Computed values

Compound & Space group & Theory & Remark & Energy of mixing from CsCaHF2 and CsCaHCl2 in the P4/mmm structure [meV/atom] \\
\hline
CsCaHClF & Pmmm & r²SCAN & doubtful: the cell and its end members may not have kept one structure & 54.02 \\